lanthanum iron gallium oxide La$_4$FeGa$_3$O$_{12}$ (R-3c) by r2SCAN+U => atomic volume 11.9 Å3/atom
Sb2O3 (Pnma) by r²SCAN => magnetic moment 0.00 Bohr magnetons per atom